The etch step (*O)SiF3 + HCl(g) → *OH + SiClF3(g) (HCl breaking the last Si-O back bond; once the site has reacted with 2 HF) on α-quartz SiO2(10-10) with 7.6 × 10¹⁴ vicinal silanols cm⁻² (lateral cell size: 1.31 nm²) was studied in transition-state theory on RPBE//r²SCAN+rVV10 (remark: r2SCAN+rVV10 missed its lab check on barriers; a higher saddle may lie on the way), where its log10 of the rate of crossing the barrier in s⁻¹ (from the gas at 1 Torr, per free site, 25 °C) equals -25.8, its log10 of the rate of crossing the barrier in s⁻¹ (from the gas at 1 Torr, per free site, 250 °C) equals -14.0 and its log10 of the rate of crossing the barrier in s⁻¹ (from the gas at 1 Torr, per free site, 600 °C) equals -7.6.